Task: estimate the PBEsol ΔSCF on r²SCAN geometries result for Ga on Zn's site next to Na on Zn's site in wurtzite ZnO (P63mc) (charge 0, atom: Na with 4 O at 2.16 to 2.21 Å, part of the defect) (remark: such values missed their lab check, which had only other elements).
Answer: Na 1s core-level binding energy shift relative to substitutional Na on the Zn site in charge state -1 0.50 eV

Q: What does r²SCAN give for the 180° domain wall on the (31-40) plane in wurtzite BeO (an IDB* with a kink every 3½ cells, whose step moves those kinks, at -4% biaxial strain across the polar axis) (remark: not checked against measurements)?
A: The DW energy is 280.4 mJ/m², the DW migration barrier (whole wall, one step) is 185.1 mJ/m² and the polarisation change across the domain wall is 274.1 μC/cm2.

Q: What does r²SCAN+rVV10 give for NH3/fluorinated m-HfO2(-111) (18.3 F nm⁻²) (coverage 0.76 per nm², intact) (remark: the surface is metastable, as it has a lower form; a bond of the surface opens)?
A: The net Bader charge of the adsorbate is 0.14 e and the vacuum level shift ΔE_vac due to adsorption is -0.51 eV.

Task: estimate the r²SCAN result for wz-Al0.75Sc0.25N:Ca,Hf with 2.08% Ca and 2.08% Hf as percentages of all cation sites (stress-free, one quasi-random Al34Sc12HfCaN48 cell, uniform polarization reversal through the layered hexagonal structure) (remark: the same calculation in r2SCAN+rVV10 missed its lab check; real films switch at far lower fields).
Answer: homogeneous-switching coercive field from the path's steepest slope, forward 18.1 MV/cm and ideal coercive field from the steepest point of the switching energy profile, backward 17.0 MV/cm

Task: estimate the r²SCAN result for the Si PKA in Si (Fd-3m, No. 227) (bonded to 4 Si, 144-atom cell at 0 K, kicked about 3° off [-3-1-1], 57° from pointing at a bonded neighbour, on a line that passes 0.2 Å from the Si atom 4.5 Å ahead, one trajectory after a recoil of 22.6 eV) (remark: not checked against measurements).
Answer: highest potential energy of any trajectory frame, referenced to the ideal crystal 18.05 eV

Task: estimate the rev-vdW-DF2 result for adsorbed cyclo-CH2CH2CH2CHCH on the (111) surface of molybdenum (remark: this method missed its lab check).
Answer: surface binding energy of the adsorbate, Eb (negative if bound) -1.70 eV and formation energy ΔEf with respect to gaseous CH4 and H2 3.11 eV

Task: estimate the r²SCAN+rVV10 result for the β-Si3N4(0001) surface bearing 6.0 NH2 and 6.0 NH per nm², with 2.7 HF per nm² adsorbed (1.50 nm² cell).
Answer: mean net atomic charge (Bader) of added F with 1 Si neighbors -0.89 e and ⟨d(F–Si)⟩ for added F bonded to 1 Si 1.611 Å

Task: estimate the LAK with a full core hole on r²SCAN geometries result for an O atom (of a hydroxyl; neighbours Zn at 2.02 Å (which has 4 O), In at 2.13 Å (5 O), In at 2.38 Å (5 O); H at 0.970 Å; 0.97 Å from the defect) at interstitial H (charge +1; as a hydroxyl; nearest metals Zn at 2.5 Å, In at 2.5 Å, Zn at 2.7 Å, In at 2.8 Å and Ga at 3.5 Å) in a-In–Ga–Zn–O with cation ratio In:Ga:Zn = 3:1:2 (remark: such values missed their lab check; a learned potential made the glass; includes a lasting rearrangement of the glass).
Answer: oxygen K-edge absorption threshold shift ΔE relative to the same atom in the absence of the defect 1.77 eV and O K-edge XANES centroid shift (same atom, with defect minus without) 0.72 eV

Q: What does HSE06 ΔSCF on r²SCAN geometries give for Ge_Si-H_i in alpha-quartz SiO2 (P3221, No. 154) (charge -1, atom: O with 1 Si at 1.59 Å and 1 Ge at 1.89 Å, 1.7 Å from the defect) (remark: such values missed their lab check)?
A: The change in oxygen 1s binding energy from its perfect-crystal value is -2.95 eV.

Task: estimate the optB88-vdW on rev-vdW-DF2 geometries result for an ordered monolayer of the thiol C11H24S (R-SH → RS* + ½ H2, R = undecyl) on (110) face of bare tungsten (4.72 molecules per nm², 1 per cell) (remark: this kind of calculation missed its lab check; such changes were mostly too negative; noisy by about 0.05 eV).
Answer: work function shift ΔΦ on coating -2.01 eV

Q: What does HSE06 on r²SCAN geometries give for an O atom (bonded to 2 In and 1 Ga; 3.94 Å from the defect) at interstitial H (charge -1; as a hydroxyl; nearest metals Zn at 2.3 Å, In at 2.6 Å, In at 2.7 Å, In at 2.8 Å and Ga at 2.9 Å) in amorphous InGaZnO4 of low density (4.75 g/cm³) (remark: such values missed their lab check; a learned potential made the glass; metals trap two of the electrons, and in HSE06 such forms are almost never as stable as charge +1; includes a lasting rearrangement of the glass)?
A: The ¹⁷O quadrupolar coupling constant C_Q is 4.49 MHz.

Q: What does r²SCAN+rVV10 give for layered hexagonal phase of AlN containing magnesium at 25% and titanium at 25% of the cation sites, constrained to stay flat (stress-free, one quasi-random Al24Mg12Ti12N48 cell) (remark: the same calculation in HSE06 missed its lab check)?
A: The computed E_gap (counting any defect levels) is 0.95 eV.

Q: What does CCSD(T)//PBE0-D3(BJ) give for the gas-phase reaction CH2CHCCH → CHCCCH + H2 (remark: not checked against measurements)?
A: The ΔHr(T = 298 K) is 171.5 kJ/mol.

Task: estimate the scalar-relativistic r²SCAN result for the Ga–Cd pair (neutral atoms, isolated) (lowest electronic state found, the interaction energy over the bare nuclei's repulsion) (remark: not checked against measurements).
Answer: screening function at an interatomic distance of 0.3 Å 0.129, screening function at an interatomic distance of 0.35 Å 0.101, screening function at an interatomic distance of 0.4 Å 0.0806, screening function at an interatomic distance of 0.45 Å 0.0652, screening function at an interatomic distance of 0.5 Å 0.0516 and screening function at an interatomic distance of 0.6 Å 0.0331

Q: What does PBE0-D3(BJ) give for gaseous Ni(dmap)2 (dmap: 1-dimethylamino-2-propoxo) (remark: a ground state's spin is unsure)?
A: The magnitude of the dipole moment is 0.37 D, the HOMO eigenvalue is -5.26 eV, the computed E_gap (HOMO-LUMO) is 5.01 eV, the ZPE is 911.9 kJ/mol, the S°(298 K) is 546 J/(mol K) and the ω of the strongest IR band (harmonic) is 3019 1/cm.

Q: What does r²SCAN give for the 10 O atoms (those within 4 Å of the defect) at an O vacancy (charge +2; the missing O was bonded to 1 Ga and 3 Zn; nearest metals Ga at 2.1 Å, Zn at 2.2 Å, Zn at 2.3 Å, Zn at 2.7 Å and Zn at 3.2 Å) in a-In–Ga–Zn–O with cation ratio In:Ga:Zn = 2:1:2 (remark: not checked against measurements; a learned potential made the glass; includes a lasting rearrangement of the glass; without the cell's charged background, about 0.2 eV higher per unit of positive charge)?
A: The average O 1s XPS binding-energy shift (initial-state approximation, referenced to the same atoms without the defect) is 0.35 eV.